{"compound": "amorphous SiO2 with 4.1 OH per nm²", "system": "band of the symmetric C-H stretch of CH3 bonded to O (3 modes per cell) at the reacting site before the step O-H* + O-Hf(OMe)3* → (O)2Hf(OMe)2* + MeOH (earlier: Hf(OMe)4 monomer binds at O-H and loses OMe as MeOH), 1.5 nm² cell", "method": "rev-vdW-DF2", "remark": "not checked against measurements; one small patch, and a learned potential made the glass", "infrared intensity per cell for polarization perpendicular to the surface [km/mol]": 110}